{"formula": "T2-MgAl2C2", "sg": "P-3m1", "case": "(11-20) surface, against: water", "xc": "HSE06, as a correction to r2SCAN+rVV10", "HSE06 depth of the valence band maximum below the vacuum level [eV]": 4.92, "HSE06 electron affinity [eV]": 2.40}
{"formula": "Nb16Sr6NaCsO32", "sg": "Pm, #6", "xc": "DFT (r2SCAN)", "ρ_calc [g/cc]": 5.71, "formation energy with respect to competing phases [meV atom⁻¹]": 22, "cohesive energy per atom [eV atom⁻¹]": 6.48, "DOS at EF [per eV per atom]": 0.08}
{"formula": "W2TiO6", "sg": "Pbcn, #60", "xc": "DFT (r2SCAN)", "formation energy per atom [eV atom⁻¹]": -2.43}
{"formula": "Zr2TlAsSe2", "sg": "P-3m1, #164", "xc": "RPA on RPBE's orbitals, for r2SCAN+rVV10's lowest face", "RPA surface energy [J m⁻²]": 0.38}
{"formula": "MnScHf3N5", "sg": "Cm", "xc": "DFT (r2SCAN)", "ρ_calc [g/cc]": 10.27, "cohesive energy per atom [eV atom⁻¹]": 6.79, "DOS at EF [per eV per atom]": 0.203}
{"formula": "Sc4SeS4", "sg": "P-1", "xc": "DFT (r2SCAN)", "bulk modulus K [GPa]": 80}
{"formula": "LuBi3O6", "sg": "R-3", "case": "(10-10) surface", "xc": "DFT (r2SCAN)", "remark": "perhaps lowered by a distortion", "surface energy γ [J m⁻²]": 0.39}
{"formula": "Sn3Tl4O12", "sg": "P-1, #2", "xc": "DFT (r2SCAN)", "ρ_calc [g/cc]": 9.15, "formation energy with respect to competing phases [meV atom⁻¹]": 51, "cohesive energy per atom [eV atom⁻¹]": 3.99}